DFT results

DFT (r2SCAN) run on FeGe2 [C2/m], (10-1) facet, top layer Ge, then Ge and Fe finished: atom-projected moment m of the Fe atoms closest to the surface = 1.72 μB
r²SCAN+U run on Sr4ScMoO8 [P2/m], (001) facet, top layer 2 O, then 2 Sr finished: atom-projected moment m of the Mo atoms closest to the surface = 0.52 μB
DFT (r2SCAN) run on Cr2GeS4 [Fd-3m], (111) facet, top layer a half layer of Cr, then Ge finished: atom-projected moment m of the Cr atoms closest to the surface = 3.32 μB
DFT (r2SCAN) run on Ti3Sn [Pm-3m], (111) surface, ending in Ti3Sn over Ti3Sn finished: atom-projected moment m of the Ti atoms closest to the surface = 1.31 μB
DFT (r2SCAN) run on CuWO4 [P-1], (221) facet, top layer 2 O, then CuO finished: atom-projected moment m of the Cu atoms closest to the surface = 0.61 μB
DFT (r2SCAN) run on Gd2Zn(SO4)2(TeO3)2 [P-1], (001) facet, top layer Gd, then O finished: atom-projected moment m of the Gd atoms closest to the surface = 6.85 μB
r²SCAN+rVV10 run on K6CoS4 [P63mc], (10-10) facet, top layer K, then 2 K finished: atom-projected moment m of the Co atoms closest to the surface = 2.41 μB
r²SCAN+U run on Cs6Cr2O7 [P21/c], (10-2) surface, ending in CsO over Cs (remark: The ionisation energy lies outside the usual range, so it may be wrong) finished: atom-projected moment m of the Cr atoms closest to the surface = 1.47 μB
DFT (r2SCAN) run on V2Pd3 [I4/mmm], (103) facet, top layer a half layer of Pd, then V, Pd and Pd finished: atom-projected moment m of the V atoms closest to the surface = 2.17 μB
r²SCAN+U run on MnGa2F6 [C2/c], (11-1) facet, top layer F (out of GaF4), then Ga, GaF3 (out of GaF4) and F finished: atom-projected moment m of the Mn atoms closest to the surface = 4.10 μB
r²SCAN+U run on ZnNi9O10 [P-1], (10-1) facet, top layer 2 O (out of Ni2O2), then 2 Ni (out of Ni2O2), Ni2O2 and ZnNiO2 finished: atom-projected moment m of the Ni atoms closest to the surface = 1.52 μB
DFT (r2SCAN) run on Ca2RuO4 [Pbca], (010) facet, top layer O, then Ca finished: atom-projected moment m of the Ru atoms closest to the surface = 1.10 μB
r²SCAN+U run on SmVO3 [Pnma], (001) surface, ending in 2 O over O (remark: 4f moments left out) finished: atom-projected moment m of the V atoms closest to the surface = 1.39 μB
DFT (r2SCAN) run on CaLaTi2O6 [Pmn21], (010) facet, top layer 2 O, then La finished: atom-projected moment m of the Ti atoms closest to the surface = 0.23 μB
DFT (r2SCAN) run on B19 TiPt [Pmma], (101) facet, top layer Ti, then Pt finished: atom-projected moment m of the Ti atoms closest to the surface = 1.09 μB
DFT (r2SCAN) run on CuMg4O5 [C2/m], (60-1) facet, top layer CuMg4O5, then CuMg4O5 finished: atom-projected moment m of the Cu atoms closest to the surface = 0.59 μB
DFT (r2SCAN) run on Ba2V3O9 [P21], (100) surface, ending in O (out of 3 O) over 2 O (out of 3 O) and V finished: atom-projected moment m of the V atoms closest to the surface = 0.00 μB
DFT (r2SCAN) run on D03 Fe3Si, (111) facet, top layer a half layer of Fe, then Fe and Si finished: atom-projected moment m of the Fe atoms closest to the surface = 2.85 μB
DFT (r2SCAN) run on YFe2Ge2 [I4/mmm], (001) facet, top layer a half layer of Y, then Ge finished: atom-projected moment m of the Fe atoms closest to the surface = 2.76 μB
r²SCAN+U run on NiIn(BO3)2 [P-1], (011) facet, top layer O, then O and NiInB2O2 finished: atom-projected moment m of the Ni atoms closest to the surface = 1.17 μB
DFT (r2SCAN) run on ZnMn2S4 [Fd-3m], (111) facet, top layer a half layer of Mn, then Zn finished: atom-projected moment m of the Mn atoms closest to the surface = 4.10 μB
r²SCAN+U+rVV10 run on C4H20MnN4O18V6 [P-1], (01-1) surface, ending in H (out of O2H2) over half a plane of H, COH (out of C2OH2), half a plane of H, 2 N, CH (out of C2OH2), half a plane of H, VO2, H, O2H (out of O2H2) and O finished: atom-projected moment m of the Mn atoms closest to the surface = 4.05 μB
DFT (r2SCAN) run on L21 Co2FeGe, (100) facet, top layer a half layer of FeGe, then 2 Co finished: atom-projected moment m of the Fe atoms closest to the surface = 3.13 μB, atom-projected moment m of the Co atoms closest to the surface = 1.55 μB
DFT (r2SCAN) run on Zr3Fe [C2/m], (100) facet, top layer Zr, then 2 Zr finished: atom-projected moment m of the Fe atoms closest to the surface = 1.36 μB